- gaseous CdBr2, name: cadmium dibromide: ωB97M-V//ωB97X-D3(BJ) Cd 5s share of the extra electron's orbital in the relaxed anion 56 %, Br 4p share of the extra electron's orbital in the relaxed anion 27 %, share of the extra electron's orbital in the relaxed anion that lies outside the free atoms' occupied shells 15 %, root-mean-square radius of the extra electron's orbital in the relaxed anion 2.3 Å